First-principles data

Na3Ba2YbBiSb2 (Amm2)
functional: r2SCAN+rVV10
n(Ba 5p) per atom summed over filled states: 6.0
occupied Ba 5p band centre relative to the VBM: -14.54 eV
n(Yb 5d) per atom summed over filled states: 1.5
n(Yb 4f) per atom summed over filled states: 13.9
occupied Yb 4f band centre relative to the VBM: -0.05 eV
n(Bi 6s) per atom summed over filled states: 1.7